1. RuNi₂LaB in P4/mmm: DFT (r2SCAN) lanthanum 5d density of states at the Fermi energy per eV per lanthanum atom 0.063, lanthanum 4f density of states at the Fermi energy per eV per lanthanum atom 0.019, nickel 3d density of states at the Fermi energy per eV per nickel atom 0.27, ruthenium 4d density of states at the Fermi energy per eV per ruthenium atom 0.26, boron 2p density of states at the Fermi energy per eV per boron atom 0.21
2. AlNi₃CaB in P6/mmm: DFT (r2SCAN) interband part of Im ε(ω) at a photon energy of 0.5 eV 43, interband part of Im ε(ω) at a photon energy of 0.75 eV 40, interband part of Im ε(ω) at a photon energy of 1 eV 43, interband part of Im ε(ω) at a photon energy of 1.25 eV 34, interband part of Im ε(ω) at a photon energy of 1.5 eV 27, interband part of Im ε(ω) at a photon energy of 2 eV 16
3. BiAsN in Cm: r²SCAN+rVV10 density-of-states mass m_d* for holes 2.7 m0, N_v at 300 K 1.1e+20 cm^-3, energy separation between the two highest valence bands 0.66 eV
4. ZnGe2P in Pmm2: DFT (r2SCAN) zinc 3d density of states at the Fermi energy per eV per zinc atom 0.014, germanium 4s density of states at the Fermi energy per eV per germanium atom 0.012, germanium 4p density of states at the Fermi energy per eV per germanium atom 0.20, phosphorus 3p density of states at the Fermi energy per eV per phosphorus atom 0.17
5. Mg₅Sc in Cmmm: DFT (r2SCAN) formation energy per atom 0.0 eV per atom
6. Ag₂KCs₃As₂ in Pm: r²SCAN+rVV10 electron density-of-states effective mass 0.65 m0, CB effective density of states at 300 K 1.3e+19 cm^-3, spacing of the two lowest CBs 0.37 eV, hole effective mass 2.4 m0, density-of-states mass m_d* for holes 2.4 m0, N_v at 300 K 9.4e+19 cm^-3
7. SnAu₂Tm₂ in P4₂/mnm: DFT (r2SCAN) bulk modulus B_0 95 GPa
8. MgPdAl in Pbcm: DFT (r2SCAN) L* 83, CIE 1976 a* coordinate 2, CIELAB b* (+ yellow, − blue) 3, CIELAB chroma 3